SrGeTeO₆ in P312, substitutional Al impurity at the Ge site by DD-RSH-CAM (remark: further charges may be stable) → trap level E_t − E_v (0/-) 2.83 eV, trap depth E_c − E_t (0/-) 4.35 eV
NiTi₃S₆ (0001) surface in R3̄, top layer 3 S, then Ti by r²SCAN → electron work function 5.70 eV
Cu2CdGeSeS3 in Cm, F on S's site, site 2a at 0.89 0 0.75, in the growth that favours it most by r2SCAN with HSE06 band edges → formation energy (charge +1, Fermi level at VBM) 0.53 eV, formation energy (charge -1, Fermi level at VBM) 2.29 eV
Ir₃S₈ in R3̄, neutral Ir monovacancy, μ_Ir at the Ir-rich limit by r²SCAN → unrelaxed defect formation energy 2.37 eV, change in net magnetic moment 1 μ_B
Ca₄Bi₀.₄₆₇As₁.₅₃₃O in I4/mmm, random solid solution by HSE06 → separation between the VBM and the conduction-band edge close to wave vector (0, 0, 0.48) 1.93 eV
beta-Si3N4 in P63/m, C on Si's site by PBE0 (remark: C_Si(-4) can rearrange into a lower defect; some electrons of C_Si(-4) may be the host's own; C_Si(-4) may not be converged) → metastable trap level E_t − E_v (3-/4-) 5.77 eV
Sc₂SiS (001) surface in Cmcm, top layer Sc₂SiS, then Sc₂SiS by r²SCAN → electron work function 3.23 eV
L21 ScPt₂In (111) surface, top layer In, then Pt by r²SCAN → electron work function 4.23 eV